Q: What does RPBE on r²SCAN geometries give for Mn on Hf's site in HfC (space group Fm-3m) (rich limits set by the pure elements or spontaneous vacancies, ignoring other compounds) (remark: not checked against measurements)?
A: The dissolution energy of Mn from bulk Mn (Hf-rich) is 2.68 eV and the dissolution energy of Mn from bulk Mn (C-rich) is 1.56 eV.